Computed values

- low-density amorphous InGaZnO4 (5.24 g/cm³), 24 In atoms, defect-free, quenched sample 4: r²SCAN (remark: not checked against measurements; a learned potential made the glass) average initial-state In 1s binding energy shift of the 18 atoms coordinated by 5 O, relative to the average over all In atoms -0.03 eV, average initial-state In 1s binding energy shift of the 4 atoms coordinated by 6 O, relative to the average over all In atoms -0.18 eV
- amorphous In2O3, 72 In atoms, defect-free, quenched sample 2: r²SCAN (remark: not checked against measurements; a learned potential made the glass) average initial-state In 1s binding energy shift of the 41 atoms coordinated by 5 O, relative to the average over all In atoms 0.07 eV, average initial-state In 1s binding energy shift of the 28 atoms coordinated by 6 O, relative to the average over all In atoms -0.12 eV
- amorphous In-Ga-Zn-O (In:Ga:Zn = 10:1:1), 60 In atoms, defect-free, quenched sample 4: r²SCAN (remark: not checked against measurements; a learned potential made the glass) average initial-state In 1s binding energy shift of the 28 atoms coordinated by 5 O, relative to the average over all In atoms 0.04 eV, average initial-state In 1s binding energy shift of the 29 atoms coordinated by 6 O, relative to the average over all In atoms -0.05 eV